SnSb₂Te₄ (R3̄m, #166), Ge atom occupying a Te lattice site (3-fold site), 1 in 16 | rVV10 | substitution energy 0.98 eV
chalcopyrite CuInS2 (I-42d), Bi substituting for S, 1 in 16 | r2SCAN+SOC | substitution energy 2.41 eV
Ru₄FeAl₃ (P4/mmm, #123), Mn atom occupying a Fe lattice site, 1 in 4 | r²SCAN (remark: doubtful: it includes the strain energy of another functional's geometry) | substitution energy -0.52 eV
PNF₂ (Cmc2₁, #36), Ge atom occupying a N lattice site, 1 in 8 | HSE06+D3(BJ) | substitution energy 3.86 eV
PdIn₂ (C2/m, #12), Ge atom occupying an In lattice site (11-fold site), 1 in 24 | MACE-MPA-0 (machine-learned potential) | substitution energy 0.27 eV
HfRh3Ge2 (P63/mmc), Ta substituting for Hf, 1 in 6 | MS-PBEl (remark: doubtful: it includes the strain energy of another functional's geometry) | substitution energy 1.57 eV
TiNbZnSn (Pmmm, #47), Sb atom occupying a Sn lattice site, 1 in 8 | r2SCAN+SOC (remark: doubtful: it includes the strain energy of another functional's geometry) | substitution energy 0.07 eV
Pb4S3Se (Pmmm), Cl substituting for Se, 1 in 4 | optB88-vdW (remark: doubtful: it includes the strain energy of another functional's geometry) | substitution energy -0.51 eV
alpha-AgGaO₂ (R3̄m, #166), Al atom occupying a Ga lattice site, 1 in 13 | r²SCAN | substitution energy -2.98 eV
Bi2Ge3O9 (P63/m), Fe substituting for Ge, 1 in 6 | r²SCAN (remark: doubtful: two programs disagree under PBEsol) | substitution energy 2.19 eV
YSc₂Pd₄Zn (R3̄m, #166), In atom occupying a Zn lattice site, 1 in 4 | r²SCAN | substitution energy -0.20 eV
Pt₂CuAl (P4/mmm, #123), Ga atom occupying a Cu lattice site, 1 in 8 | LDA (remark: doubtful: it includes the strain energy of another functional's geometry) | substitution energy -0.51 eV